Computed values

crystal  symmetry  case  theory  result
Ca2Ir2GeSi  P4mm  neutral Si vacancy, 24-atom cell  r²SCAN+rVV10  density of states N(E) averaged over approximately E_F ± 0.4 eV 0.467 states/eV per atom
As₄Cd₂SiSn  I4̄  (100) face, 9.0 Å film  PBEsol  IP 4.80 eV